1. reduced-density amorphous InGaZnO₄ (ρ = 4.75 g cm⁻³), O atom (bonded to 3 In at 2.03 to 2.13 Å), defect-free, quenched sample 2: r2SCAN with semicore states (remark: such values missed their lab check; a learned potential made the glass) quadrupole coupling C_Q of ¹⁷O 5.84 MHz